Formula & Case & Method & Remark & Result \\
\hline
α-cristobalite SiO$_{2}$(101) surface with a single-silanol density of 4.9 nm⁻² & reaction O-H* + GaEt3 → O-GaEt2* + C2H6 (first ligand exchange), 1.63 nm² surface cell & ωB97M-V//r2SCAN+rVV10 with a CCSD(T) cluster correction & r2SCAN+rVV10 missed its lab check on barriers & activation barrier (from the adsorbed state) 0.91 eV; transition-state energy (relative to the separated reactants) -0.10 eV; reverse barrier (from the adsorbed products) 1.79 eV; overall barrier (largest rise from any state to a later one, desorption included) 0.91 eV \\
Si(110) surface with all other surface sites capped by H & reaction Ga(CH3)3(g) → Ga(CH3)2* + CH3* (dissociative adsorption) at two bonded surface atoms (bare Si and bare Si), 1.25 nm² surface cell & rev-vdW-DF2//r2SCAN+rVV10 & r2SCAN+rVV10 missed its lab check on barriers; the saddle may be that of another motion & activation barrier (from the adsorbed state) 0.04 eV; transition-state energy (relative to the separated reactants) -0.62 eV; reverse barrier (from an intermediate) 2.02 eV; overall barrier (largest rise from any state to a later one) 0.04 eV \\